First-principles data

We ran r2SCAN on trigonal intermetallic BaCaAu2In2 [P-3m1] and found that its ħω_p is 3.78 eV, its root mean square (RMS) electron velocity on the Fermi surface is 4.29 ×10⁵ m/s, its electrical resistivity times electron MFP is 17.4 ×10⁻¹⁶ Ω m², its min. plasma freq. is 2.02 eV, its plasma frequency along the direction where it is highest is 4.41 eV and its ρλ along the most favorable axis is 13.7 ×10⁻¹⁶ Ω m².

We ran r2SCAN on orthorhombic intermetallic AuIn [Pnma] and found that its ħω_p is 6.89 eV, its root mean square (RMS) electron velocity on the Fermi surface is 11.5 ×10⁵ m/s, its electrical resistivity times electron MFP is 12.5 ×10⁻¹⁶ Ω m², its min. plasma freq. is 6.02 eV, its plasma frequency along the direction where it is highest is 7.53 eV and its ρλ along the most favorable axis is 10.7 ×10⁻¹⁶ Ω m².

When Y2MnRuSi2 [P-4m2] is calculated with r2SCAN, the ħω_p is 2.80 eV, the root mean square (RMS) electron velocity on the Fermi surface is 3.91 ×10⁵ m/s, the electrical resistivity times electron MFP is 25.5 ×10⁻¹⁶ Ω m², the min. plasma freq. is 2.47 eV, the plasma frequency along the direction where it is highest is 2.95 eV and the ρλ along the most favorable axis is 22.5 ×10⁻¹⁶ Ω m².

We ran r2SCAN on monoclinic intermetallic Ba3Ag4 [C2/m] and found that its ħω_p is 2.63 eV, its root mean square (RMS) electron velocity on the Fermi surface is 3.64 ×10⁵ m/s, its electrical resistivity times electron MFP is 28.5 ×10⁻¹⁶ Ω m², its min. plasma freq. is 2.24 eV, its plasma frequency along the direction where it is highest is 3.03 eV and its ρλ along the most favorable axis is 23.3 ×10⁻¹⁶ Ω m².

When tetragonal calcium ruthenium boride CaRu2B2 [I4/mmm] is calculated with r2SCAN, the ħω_p is 2.64 eV, the root mean square (RMS) electron velocity on the Fermi surface is 3.43 ×10⁵ m/s, the electrical resistivity times electron MFP is 26.0 ×10⁻¹⁶ Ω m², the min. plasma freq. is 1.39 eV, the plasma frequency along the direction where it is highest is 3.09 eV and the ρλ along the most favorable axis is 19.9 ×10⁻¹⁶ Ω m².

When tetragonal cobalt germanide Co8Ge [I4/mmm] is calculated with r2SCAN, the ħω_p is 5.10 eV, the root mean square (RMS) electron velocity on the Fermi surface is 4.25 ×10⁵ m/s, the electrical resistivity times electron MFP is 11.0 ×10⁻¹⁶ Ω m², the min. plasma freq. is 4.75 eV, the plasma frequency along the direction where it is highest is 5.73 eV and the ρλ along the most favorable axis is 7.39 ×10⁻¹⁶ Ω m².

We ran r2SCAN on orthorhombic titanium palladium nitride Ti4PdN2 [Cmcm] and found that its ħω_p is 3.21 eV, its root mean square (RMS) electron velocity on the Fermi surface is 2.88 ×10⁵ m/s, its electrical resistivity times electron MFP is 14.6 ×10⁻¹⁶ Ω m², its min. plasma freq. is 2.00 eV, its plasma frequency along the direction where it is highest is 4.22 eV and its ρλ along the most favorable axis is 9.05 ×10⁻¹⁶ Ω m².

When monoclinic yttrium hafnium aluminum carbide Y2Hf4Al3C3 [C2/c] is calculated with r2SCAN, the ħω_p is 2.77 eV, the root mean square (RMS) electron velocity on the Fermi surface is 4.04 ×10⁵ m/s, the electrical resistivity times electron MFP is 26.6 ×10⁻¹⁶ Ω m², the min. plasma freq. is 1.66 eV, the plasma frequency along the direction where it is highest is 3.24 eV and the ρλ along the most favorable axis is 19.7 ×10⁻¹⁶ Ω m².

When Cu2PdSnSe4 [I-42m] is calculated with r2SCAN, the ħω_p is 3.22 eV, the root mean square (RMS) electron velocity on the Fermi surface is 3.63 ×10⁵ m/s, the electrical resistivity times electron MFP is 18.6 ×10⁻¹⁶ Ω m², the min. plasma freq. is 3.12 eV, the plasma frequency along the direction where it is highest is 3.43 eV and the ρλ along the most favorable axis is 17.1 ×10⁻¹⁶ Ω m².

When orthorhombic zirconium gallium oxide Zr3GaO [Cmcm] is calculated with r2SCAN, the ħω_p is 3.35 eV, the root mean square (RMS) electron velocity on the Fermi surface is 3.86 ×10⁵ m/s, the electrical resistivity times electron MFP is 18.1 ×10⁻¹⁶ Ω m², the min. plasma freq. is 1.83 eV, the plasma frequency along the direction where it is highest is 4.75 eV and the ρλ along the most favorable axis is 9.52 ×10⁻¹⁶ Ω m².

When tetragonal lanthanum copper germanide La5Cu2Ge [I4/mcm] is calculated with r2SCAN, the ħω_p is 2.26 eV, the root mean square (RMS) electron velocity on the Fermi surface is 2.34 ×10⁵ m/s, the electrical resistivity times electron MFP is 24.4 ×10⁻¹⁶ Ω m², the min. plasma freq. is 2.18 eV, the plasma frequency along the direction where it is highest is 2.30 eV and the ρλ along the most favorable axis is 24.0 ×10⁻¹⁶ Ω m².

We ran r2SCAN+rVV10 on rhombohedral nickel palladium telluride NiPdTe6 [R-3] and found that its ħω_p is 4.18 eV, its root mean square (RMS) electron velocity on the Fermi surface is 6.36 ×10⁵ m/s, its electrical resistivity times electron MFP is 19.0 ×10⁻¹⁶ Ω m², its min. plasma freq. is 3.75 eV, its plasma frequency along the direction where it is highest is 4.93 eV and its ρλ along the most favorable axis is 14.6 ×10⁻¹⁶ Ω m².